| Crystal | Space group | System | Method | Remark | Result |
|---|---|---|---|---|---|
| galena (PbS) | #225 | F_S defect | HSE06 + a hydrogenic model with r2SCAN's band mass | spin-orbit coupling matters here, and is left out; this method missed its lab check | ε(0/+) − Ev 0.80 eV; Ec − ε(0/+) 0.00 eV |
| H2 adsorbed on Mo(321) in the presence of 1.8 preadsorbed ethylbenzene molecules per nm² | - | 1.67 nm² cell, PhEt: ethylbenzene | RPBE//rev-vdW-DF2 | the same calculation in rev-vdW-DF2 missed its lab check on clean surfaces; it may split as it lands; the clean surface's cell may differ in width | shift in adsorption energy vs. the clean surface (positive if weaker) 0.27 eV |
| HfSiO4 | I41/amd | P on Si's site next to a vacancy of Hf, in its lowest form at each charge | r2SCAN meta-GGA | its two charges lie on unlike sites or axes; not checked against measurements | ε(3-/-) − Ev 0.97 eV; dε(-1/-3)/dP, referenced to the VBM 14 meV/GPa; pressure derivative of the (-1/-3) level depth below the conduction-band minimum 10 meV/GPa |
| 3-atom Au cluster on CH3-terminated Si(111), with one CH3 per top-layer Si atom | - | - | r2SCAN+rVV10 | this method missed its lab check; reactions weren't searched for, so a lower one may exist | energy of a surface-bond-breaking form relative to the ground-state intact form -1.08 eV |